First-principles data

When a Ti atom occupying a Zr lattice site in baddeleyite (ZrO₂) (charge +2, spin 1, about C1 symmetry, nucleus: Zr with 7 O at 2.02 to 2.33 Å, 2.33 Å from the atom with the most spin) is calculated with HSE06 hybrid DFT (remark: hardly checked against measurements for such a metal; a lower, rearranged state exists; the isotropic part is numerically unsure by about 3 MHz; the isotropic part lacks core polarization), the principal ⁹¹Zr hyperfine value (smallest in size) is 8.21 MHz, the principal ⁹¹Zr hyperfine value (middle in size) is 8.74 MHz and the principal ⁹¹Zr hyperfine value (largest in size) is 8.89 MHz.
We ran HSE06 hybrid DFT on C on O's site next to a vacancy of O in HfZrO4 (Pc) (polar orthorhombic phase, Hf and Zr in alternate (001) planes, charge +1, spin 1/2, on the O site with 2 Hf and 2 Zr at a mean 2.19 Å and the O site with 2 Hf and 2 Zr at a mean 2.19 Å, about C1 symmetry, nucleus: Zr with 6 O at 2.06 to 2.28 Å and 1 C at 2.32 Å, 2.32 Å from the atom with the most spin) (remark: this charge is never the stable one; the isotropic part is numerically unsure by about 3 MHz; the isotropic part lacks core polarization) and found that its principal ⁹¹Zr hyperfine value (smallest in size) is -38.1 MHz, its principal ⁹¹Zr hyperfine value (middle in size) is -39.2 MHz and its principal ⁹¹Zr hyperfine value (largest in size) is -61.0 MHz.